{"formula": "hydroxylated monoclinic HfO₂(1̄11) surface (terminal OH 2.3 nm⁻², bridging OH 2.3 nm⁻²) after adding HCl at 6.1 nm⁻²", "case": "recoil ejection of HCl from the surface, 1.31 nm² cell at 0 K, HCl (no covalent bonds to the surface, Cl highest) kicked as a whole along the outward normal", "xc": "r2SCAN", "r(Cl–H) within the group, before the kick [Å]": 1.30, "H-Cl distance at its nearest contact with the surface (before the kick) [Å]": 2.20, "net Bader (AIM) charge on the group in the pre-recoil state [e]": -0.02, "q(Cl) of the kicked atom (Bader partitioning, before recoil) [e]": -0.41}
{"formula": "Ag", "sg": "Fm-3m", "case": "Ir on Ag's site at the coherent twin boundary on (111)", "xc": "r2SCAN (VASP)", "remark": "this method missed its lab check", "Δγ per 1% of sites (dilute random solution estimate) [mJ/m²]": 1.2}
{"formula": "amorphous In-Ga mixed oxide with a molar In-to-Ga ratio of 1:5", "case": "O atom (bonded to 3 Ga; 3.19 Å from the defect) at an O vacancy (charge 0; the missing O was bonded to 3 Ga; nearest metals Ga at 1.5 Å, Ga at 1.7 Å, Ga at 1.9 Å, Ga at 3.6 Å and Ga at 3.6 Å)", "xc": "r2SCAN", "remark": "not checked against measurements; a learned potential made the glass; with the core hole its sign may differ", "initial-state O 1s core-level binding energy shift relative to the O average in the defect-free film [eV]": 0.42, "initial-state O 1s core-level shift (CLS) from the same atom's binding energy in the pristine structure [eV]": -0.26}
{"formula": "SiHCl₂ on CH₃-covered, Si-terminated NbSi₂(101̄2) (CH₃ coverage 7.8 nm⁻²)", "case": "supercell area of 1.53 nm²", "xc": "RPBE//rev-vdW-DF2", "remark": "the same calculation in rev-vdW-DF2 missed its lab check on clean surfaces; the surface itself rearranges; may include a further rebuilding of the surface", "formation energy referenced to gas-phase HCl, SiH₄ and H₂ [eV]": -0.63, "adsorption energy relative to that on the clean surface (positive = destabilized) [eV]": 0.93}
{"formula": "the reaction Ir(cod)(Cp)* → Ir(cyclo[CCHCHCHCH])(cod)* + H* on Ir(111) precovered with 1.2 (Cp) per nm²", "case": "1.61 nm² cell, cod: 1,5-cyclooctadiene", "xc": "harmonic transition-state theory on r2SCAN+rVV10//rev-vdW-DF2", "remark": "the same calculation in rev-vdW-DF2 missed its lab check on clean surfaces' barriers; may be too fast, as any rise to the separated fragments isn't counted", "log10 k_fwd (s⁻¹) at 200 °C": 12.1, "log10 k_fwd (s⁻¹) at 300 °C": 12.2, "log10 k_fwd (s⁻¹) at 400 °C": 12.3}
{"formula": "W", "sg": "Im3̄m", "case": "substitutional rhodium (Rh_W)", "xc": "r2SCAN", "remark": "not checked against measurements", "dissolution energy of Rh, referenced to bulk Rh [eV]": 0.99}
{"formula": "adsorbed C atom on the Si-terminated Mo₃Si(110) surface precovered with 3.0 CO/nm²", "case": "supercell area of 1.35 nm²", "xc": "rev-vdW-DF2", "remark": "this method missed its lab check on clean surfaces", "formation energy with CH₄(g) and H₂(g) as reference states [eV]": 2.39, "adsorption energy relative to that on the clean surface (positive = destabilized) [eV]": -0.02}
{"formula": "α-cristobalite SiO₂(101) with a single-silanol density of 4.9 nm⁻²", "case": "band of the O-H stretch of weakly hydrogen-bonded OH bonded to Si (the lower in wavenumber of 2 such; one mode per cell) at the reacting site before the step O-H* + SiH2I2 → O-SiH2I* + HI, 1.6 nm² surface cell", "xc": "rev-vdW-DF2", "remark": "not checked against measurements", "IR intensity per cell with the field normal to the surface [km/mol]": 17}
{"formula": "the second intermediate in the aqueous cleavage of the Ti-O bond of TiF3-OTi(OH)3 (a cluster model of TiO2) by H3PO4", "case": "3 further explicit waters, etchant at 1 mol/L, a path on which the metal first binds the new group; at this point: with the bond whole and a new group other than water on the metal", "xc": "ωB97M-V/SMD//B3LYP-D4", "Ti–O(leaving group) Wiberg bond index": 0.48}
{"formula": "one Sr atom on free-standing 1L 1H-MoS₂ with a 21.8°-misoriented 5-7 tilt boundary with Mo-Mo bonds", "xc": "r2SCAN+rVV10", "remark": "this method missed its lab check", "E_sheet + E_free atom − E_sheet+atom at the most stable site [eV]": 5.04, "transition-state energy relative to the isolated atom, for passage through the sheet [eV]": 2.13, "energy relative to bulk Sr at its deepest site [eV]": -3.06, "energy relative to bulk Sr at the transition state for passing through [eV]": 4.11, "relative energy of the deepest site (zero: adatom on pristine sheet) [eV]": -3.28, "saddle-point energy for permeation through the sheet, relative to an adatom on the pristine sheet [eV]": 3.89}
{"formula": "amorphous Ga-Zn oxide (Ga:Zn = 5:1)", "case": "Ga atom (bonded to 4 O; 2.88 Å from the defect) at an O vacancy (charge +2; the missing O was bonded to 3 Ga; nearest metals Ga at 2.3 Å, Ga at 2.3 Å, Ga at 2.9 Å, Ga at 3.0 Å and Zn at 3.3 Å)", "xc": "HSE06 on r2SCAN geometries", "remark": "such values missed their lab check; a learned potential made the glass; includes a lasting rearrangement of the glass", "quadrupole interaction constant C_Q of the ⁷¹Ga nucleus [MHz]": -15.0}
{"formula": "β-Si3N4(0001) with 6.0 OH and 6.0 NH per nm²", "case": "band of the N-H stretch of hydrogen-bonded NH bonded to two Si (2 modes per cell) at the reacting site before the step O-H* + HfCl4 → O-HfCl3* + HCl, 1.5 nm² cell", "xc": "HSE06-D3(BJ)", "remark": "such values missed their lab check in r2SCAN+rVV10", "harmonic band position averaged over modes with intensities as weights [1/cm]": 3459}
{"formula": "wurtzite ZnO", "sg": "P63mc", "case": "Cd migration by the vacancy mechanism, path: the lowest for long-range travel, on Zn's site, paired with a vacancy of Zn, charge -2", "xc": "r2SCAN", "remark": "a rival form or path lies close; not checked against measurements", "migration volume (positive if pressure raises the barrier) [Å3]": 0.0, "biaxial strain sensitivity of the activation energy for migration, (001) plane, tension positive [meV/%]": 6, "minimum strain derivative of the migration barrier over orientations, uniaxial stress along [100] (tensile strain positive) [meV/%]": -10, "max. dE_m/dε over orientations (uniaxial stress ∥ [100], tensile ε > 0) [meV/%]": 7}
{"formula": "a-InGaZnO₄ obtained at a quenching rate of 3 K ps⁻¹", "case": "O atom (bonded to 1 In, 1 Ga and 2 Zn; 3.99 Å from the defect) at an O vacancy with one H 2.2 Å away (charge -1; as H on metal; the missing O was bonded to 1 In, 1 Ga and 2 Zn; the metals nearest to the vacant site are Ga at 1.7 Å, Zn at 1.8 Å, Zn at 2.3 Å, In at 2.4 Å and Zn at 2.9 Å)", "xc": "HSE06 on r2SCAN geometries", "remark": "such values missed their lab check; a learned potential made the glass; metals trap two of the electrons, and in HSE06 such forms are almost never as stable as charge +1", "¹⁷O quadrupole coupling C_Q (eQV_zz/h) [MHz]": 1.93}
{"formula": "GeSe₂ glass", "case": "one CO2 molecule", "xc": "PBE0-D3(BJ) on r2SCAN+rVV10 geometries", "remark": "not checked against measurements; a learned potential made the glass; in some cells counted from a lower form of the glass", "solution energy at the most stable site (relative to the free gas, negative if bound, median of 5 cells) [eV]": -0.40}
{"formula": "hydroxylated h-La₂O₃(0001) (10.0 OH nm⁻²)", "case": "band of the symmetric Si-C stretch of CH3 bonded to Si (one mode per cell) at the reacting site after the step O-H* + SiMe3(NMe2) → O-SiMe3* + HNMe2, 1.2 nm² surface cell", "xc": "r2SCAN+rVV10", "remark": "not checked against measurements; one of several forms of this termination; the product may have lower forms", "IR intensity per cell with the field normal to the surface [km/mol]": 0.1}
{"formula": "zircon-type HfSiO₄", "case": "complex formed by phosphorus on the silicon site and a hydrogen interstitial (P_Si–Hᵢ), charge -1, spin 1/2, about C1 symmetry, nucleus: Si with 4 O at 1.63 to 1.64 Å, 3.32 Å from the atom with the most spin", "xc": "DD-PBE0 on HSE06 geometries", "remark": "this charge is never the stable one", "site spin magnetisation (Voronoi-cell integration) [electrons]": 0.020}
{"formula": "cubic Y₂O₃", "sg": "Ia3̄", "case": "complex formed by an oxygen self-interstitial and an oxygen self-interstitial (Oᵢ–Oᵢ), charge +1, spin 1/2, about C1 symmetry, nucleus: O with 1 O at 1.32 Å and 3 Y at 2.33 to 2.64 Å, 1.32 Å from the atom with the most spin", "xc": "r2SCAN on HSE06 geometries", "nuclear quadrupole coupling constant of ¹⁷O [MHz]": -15.1, "site spin magnetisation (Voronoi-cell integration) [electrons]": 0.345}
{"formula": "MgO", "sg": "Fm-3m", "case": "B on Mg's site next to Ga on Mg's site, charge +1, spin 1/2, about Cs symmetry, nucleus: O with 1 B at 1.53 Å and 5 Mg at 2.09 to 2.40 Å, 1.53 Å from the atom with the most spin, mean of 2 alike", "xc": "r2SCAN on HSE06 geometries", "remark": "this charge is never the stable one; in a test radical the isotropic part was over 25% off the all-electron value", "¹⁷O isotropic hyperfine coupling constant [MHz]": -68.6, "anisotropic ¹⁷O hyperfine coupling constant b (A∥ = a + 2b) [MHz]": -6.12}
{"formula": "cubic In₂O₃", "case": "complex formed by zinc on the indium site and zinc on the indium site (Zn_In–Zn_In), charge -1, spin 1/2, on the In site with 6 O at a mean 2.18 Å and the In site with 6 O at a mean 2.19 Å, about C1 symmetry, nucleus: In with 6 O at 2.14 to 2.21 Å, 3.97 Å from the atom with the most spin", "xc": "HSE06", "remark": "this charge is never the stable one; the isotropic part lacks core polarization", "smallest-magnitude principal value of the ¹¹⁵In hyperfine tensor [MHz]": -41.8, "¹¹⁵In A-tensor principal component (middle in magnitude) [MHz]": -44.7, "principal ¹¹⁵In hyperfine coupling constant of largest magnitude [MHz]": -45.2}
{"formula": "theta-Al₂O₃", "case": "complex formed by gallium on the aluminum site and silicon on the aluminum site (Ga_Al–Si_Al), global-minimum configuration found for each charge state", "xc": "DD-r2SCAN", "remark": "not checked against measurements", "relaxation volume for q = -1, E_F at the VBM [Å3]": 6.1, "ΔV_rel (q = -1, E_F = E_C) [Å3]": -1.2, "gradient of formation energy against tensile biaxial strain, (001) plane, charge -1, p-type limit (E_F at VBM) [meV/%]": -63, "strain sensitivity of the charged-state formation energy at the VBM, q = -1, uniaxial tensile stress along [100], signed per unit tensile strain [meV/%]": -92}
{"formula": "ZnSe (zinc selenide)", "sg": "F4̄3m", "case": "fully relaxed (111)[112̄] shear deformation", "xc": "PBEsol", "Cauchy shear stress τ under 42% shear deformation [GPa]": 4.20, "Cauchy shear stress τ under 45.5% shear deformation [GPa]": 4.35, "Cauchy shear stress τ under 49% shear deformation [GPa]": 4.39, "Cauchy shear stress τ under 52.5% shear deformation [GPa]": 4.38, "Cauchy shear stress τ under 56% shear deformation [GPa]": 4.17}
{"formula": "H-saturated Si(100)-2×1 (two H per dimer, one on each Si)", "case": "reaction Si-H* + GaMe3 → Si-Me* + GaHMe2 (ligand's swap with surface hydrogen), cell area 1.18 nm²", "xc": "HSE06-D3(BJ)//r2SCAN+rVV10 with a ωB97M-V cluster correction", "remark": "not checked against measurements", "adsorption energy E_ads of the reactant (negative = exothermic) [eV]": -0.48, "E_rxn (non-interacting reactants to non-interacting products) [eV]": -0.10, "net energy change for adsorption plus surface reaction, starting from separated reactants and excluding product desorption [eV]": -0.61, "ΔE for desorption of the volatile product [eV]": 0.51}
{"formula": "the gas-phase oxygen transfer Ru(cymene) + N2O → RuO(cymene) + N2", "case": "cymene: p-cymene", "xc": "ωB97X-D3(BJ) (ωB97X-V for some structures)", "entropy change from separated reactants to the transition state on the singlet potential energy surface at 298 K and 1 bar [J/(mol K)]": -178.7, "ΔE_ZPE (singlet TS minus separated reactants) [kJ mol⁻¹]": 4.7}